amorphous InGaSnO with metal composition In:Ga:Sn = 4:1:1 in atomic ratio | r2SCAN meta-GGA (remark: a learned potential made the glass; not checked against measurements) | fraction of In with CN = 4 2 % | fraction of In with CN = 5 38 % | fraction of In with CN = 6 56 % | fraction of In with CN = 7 4 %
a-In-Nb-O with an In:Nb atomic ratio of 5:1 | r2SCAN meta-GGA (remark: a learned potential made the glass; not checked against measurements) | fraction of In with CN = 4 4 % | fraction of In with CN = 5 39 % | fraction of In with CN = 6 54 % | fraction of In with CN = 7 2 %
amorphous InGaZnO with metal composition In:Ga:Zn = 1:3:6 in atomic ratio | r2SCAN meta-GGA (remark: a learned potential made the glass) | fraction of In with CN = 4 5 % | fraction of In with CN = 5 55 % | fraction of In with CN = 6 39 %
a-In-Ti-O with an In:Ti atomic ratio of 5:1 | r2SCAN meta-GGA (remark: a learned potential made the glass; not checked against measurements) | fraction of In with CN = 4 2 % | fraction of In with CN = 5 34 % | fraction of In with CN = 6 61 % | fraction of In with CN = 7 3 %